With r2SCAN+rVV10, we obtain for MgSrBaSb2 (Cmc2_1) an upper limit on the depth of the polar energy well of 48.0 meV atom⁻¹ and an energy of the nonpolar reference structure relative to the polar phase of 48.0 meV atom⁻¹.

With r2SCAN+rVV10, we obtain for Ge2TeSe (Pmc21) an upper limit on the depth of the polar energy well of 21.5 meV atom⁻¹ and an energy of the nonpolar reference structure relative to the polar phase of 21.5 meV atom⁻¹.

Calculations on BaTeSe (C2) with r2SCAN+rVV10 yield an upper limit on the depth of the polar energy well of 19.0 meV atom⁻¹ and an energy of the nonpolar reference structure relative to the polar phase of 19.0 meV atom⁻¹.

Calculations on InBiSe2 (R3m) with r2SCAN+rVV10 yield an upper limit on the depth of the polar energy well of -28.1 meV atom⁻¹ and an energy of the nonpolar reference structure relative to the polar phase of -28.1 meV atom⁻¹.

Calculations on CuH (P63mc) with r2SCAN meta-GGA yield an upper limit on the depth of the polar energy well of 48.3 meV atom⁻¹ and an energy of the nonpolar reference structure relative to the polar phase of 48.3 meV atom⁻¹.

Calculations on RhTaS4 (Pmn2_1) with r2SCAN+rVV10 yield an upper limit on the depth of the polar energy well of 2.9 meV atom⁻¹ and an energy of the nonpolar reference structure relative to the polar phase of 2.9 meV atom⁻¹.

Calculations on Sr2BiSbS5 (Cmc21) with r2SCAN+rVV10 yield an upper limit on the depth of the polar energy well of 36.6 meV atom⁻¹ and an energy of the nonpolar reference structure relative to the polar phase of 36.6 meV atom⁻¹.

Calculations on C5H6NO7V3 (P2_1) with r2SCAN+rVV10 yield an upper limit on the depth of the polar energy well of 44.0 meV atom⁻¹ and an energy of the nonpolar reference structure relative to the polar phase of 44.0 meV atom⁻¹.

Calculations on BiZnSr2Sb (Cmc2_1) with r2SCAN+rVV10 yield an upper limit on the depth of the polar energy well of 40.6 meV atom⁻¹ and an energy of the nonpolar reference structure relative to the polar phase of 40.6 meV atom⁻¹.

Calculations on RhInSr2O5 (Cmc2_1) with r2SCAN meta-GGA yield an upper limit on the depth of the polar energy well of 19.4 meV atom⁻¹ and an energy of the nonpolar reference structure relative to the polar phase of 19.4 meV atom⁻¹.

Calculations on Sr3Mo2N6 (Imm2) with r2SCAN meta-GGA yield an upper limit on the depth of the polar energy well of 12.4 meV atom⁻¹ and an energy of the nonpolar reference structure relative to the polar phase of 12.4 meV atom⁻¹.